Calculated properties

With GGA-PBEsol, we obtain for AgCuIn (Imma) a formation enthalpy of 0.03 eV/atom. With optB86b-vdW, we obtain for NaScN2I2 (P4/mbm) (remark: doubtful: it includes the strain energy of another functional's geometry) a formation enthalpy of -1.00 eV/atom. With GGA-PBE, we obtain for ZrSiC2 (P3m1) a formation enthalpy of -0.07 eV/atom. Calculations on Mo6PtAl (Pm-3) with MACE-MPA-0 (machine-learned potential) yield a formation enthalpy of -0.16 eV/atom. With MACE-MPA-0 (machine-learned potential), we obtain for Hf2VCo (P4/mmm) a formation enthalpy of -0.14 eV/atom. Calculations on PbNbO3 (Pm-3m) with r2SCAN meta-GGA yield a formation enthalpy of -2.17 eV/atom. With SevenNet-l3i5 (machine-learned potential), we obtain for In2AlSb3 (P-3m1) a formation enthalpy of 0.00 eV/atom. With PET-OMAD-S (machine-learned potential), we obtain for Hf3GeSi2N8 (Pm) a formation enthalpy of -1.06 eV/atom. Calculations on ordered CuS0.5Te0.5 (Cm) with r2SCAN meta-GGA (remark: doubtful: it includes the strain energy of another functional's geometry) yield a formation enthalpy of -0.16 eV/atom. Calculations on WReSe3Te (P3m1) with GGA-PBEsol (remark: doubtful: it includes the strain energy of another functional's geometry) yield a formation enthalpy of -0.13 eV/atom. Calculations on AlSbP2Cl2 (P2/m) with GGA-PBEsol yield a formation enthalpy of -0.32 eV/atom. Calculations on KBa2V2O7 (I4mm) with PBE+U yield a formation enthalpy of -2.70 eV/atom. Calculations on SbBiSeTe2 (R3m) with DFT-LDA yield a formation enthalpy of -0.22 eV/atom. Calculations on AgCuNiAl (F-43m) with DFT-LDA yield a formation enthalpy of -0.17 eV/atom. With GGA-PBE, we obtain for SrGaGeH (P3m1) a formation enthalpy of -0.47 eV/atom. Calculations on Mg4As2Se (P4/mmm) with GGA-PBEsol yield a formation enthalpy of -0.51 eV/atom. With r2SCAN+rVV10, we obtain for Cs2HfCl6 (Fm-3m) (remark: doubtful: it includes the strain energy of another functional's geometry) a formation enthalpy of -2.41 eV/atom. Calculations on CaZnAsI (P3m1) with PET-MAD-S 1.6+D3(BJ) (machine-learned potential) yield a formation enthalpy of -0.89 eV/atom. With SevenNet-l3i5 (machine-learned potential), we obtain for VMoC2 (R-3m) a formation enthalpy of -0.18 eV/atom. With GGA-PBE, we obtain for CuInO3 (R3m) a formation enthalpy of -0.93 eV/atom. With SevenNet-0 (machine-learned potential), we obtain for Zn2GeTe3 (P3m1) (remark: doubtful: it includes the strain energy of another functional's geometry) a formation enthalpy of -0.32 eV/atom. Calculations on ordered CdSe0.25S0.25Te0.5 (P4/mmm) with PET-OMat-S (machine-learned potential) yield a formation enthalpy of -0.33 eV/atom. Calculations on BiSbTe3 (Cm) (Cm order with 56% unlike pairs) with LAK (remark: doubtful: it includes the strain energy of another functional's geometry) yield a formation enthalpy of -0.05 eV/atom. Calculations on HgSnSeTe (R3m) with GGA-PBEsol yield a formation enthalpy of -0.22 eV/atom.